First-principles data

W5Mo4 (space group I4/mmm) by DFT-PBEsol => density of states within about 0.2 eV of the Fermi energy 0.515 states/eV per atom